Computed values

PBEsol run on CdInAlO4 (Cm), neutral aluminum antisite on the indium site, biaxial ε_∥ = -1.6%, (11-20) plane in the ordered lattice's basis, cell size 28 atoms finished: mean outward relaxation of the nearest neighbours around the defect = -0.179 Å, maximum atomic displacement in the host lattice = 0.208 Å
PBEsol run on FePd (R-3m), (11-20) face, slab thickness = 5.3 Å finished: density of states within about 0.2 eV of the Fermi energy = 0.887 states/eV per atom, spin polarization near the Fermi level = -67.58 %, maximum spin magnetic moment on a single atom = 3.015 μB
PBEsol run on ScInN2 (I41/amd), (001) face, slab thickness = 4.5 Å finished: specific surface energy = 1.09 J/m²
r²SCAN+D4 run on LaIn2N3 (P-3m1) finished: calculated maximum gap around the Fermi energy = 0.783 eV, calculated ε(lowest unoccupied) − ε(highest occupied) = 0.783 eV
WC run on zinc-blende SnC (F-43m), (110) surface, 3.6 Å film, hydrogen-capped finished: E_vac − E_CBM = 1.90 eV
PBE0@PBE run on Ga2SeS (Pmn21), (110) face, slab thickness = 10.4 Å finished: E_vac − E_CBM = 3.51 eV
LDA run on WMoN (I41md) finished: density of states within about 0.4 eV of the Fermi energy = 0.601 states/eV per atom
PET-OMat-S (machine-learned potential) run on Na3LiBr2Cl2 (Cmm2) finished: volume = 30.5 Å³ per atom
rev-vdW-DF2 run on MoSeTe (Cm), arsenic replacing tellurium (site 4 of 4), with 25% arsenic finished: a = 27.14 Å, lattice parameter b = 3.405 Å, unit cell dimension c = 5.872 Å, average of the 3 shortest interatomic distances from the doping site = 2.522 Å, volume change per atom = -3.710 %
PBEsol run on LiSbTe2 (R-3m) finished: volume = 27.4 Å³ per atom
PBEsol run on TaNbC2 (R-3m), (10-10) face, slab thickness = 5.4 Å finished: mean nearest-neighbour distance = 2.042 Å, slab thickness between the outermost nuclei = 4.296 Å, shortest interatomic distance = 2.006 Å
HSE06 run on WSSe (Pm), two-dimensional structure, 4 ML (remark: doubtful) finished: E_vac − E_CBM = 3.60 eV
r2SCAN run on Mg6GaSb (Pmm2), bismuth replacing antimony, site fraction 1/4 finished: a = 5.069 Å, lattice parameter b = 6.232 Å, unit cell dimension c = 5.517 Å, average of the 12 shortest interatomic distances from the doping site = 3.188 Å, volume change per atom = 0.945 %
PBE run on NbRu2Al (P4/mmm), (110) face, slab thickness = 8.8 Å finished: electron work function = 4.56 eV
PBE run on Ba2AlTaO6 (Fm-3m), neutral Al vacancy, 40-atom cell (remark: doubtful: the moment doesn't fit the electron count, so bands are partly filled on this k-mesh) finished: total spin moment m_s of the cell = 2.391 μB, maximum spin magnetic moment on a single atom = 0.286 μB
PBE run on CsRbI2 (R-3m), neutral Rb vacancy, 28-atom cell (remark: doubtful) finished: total spin moment m_s of the cell = 0.952 μB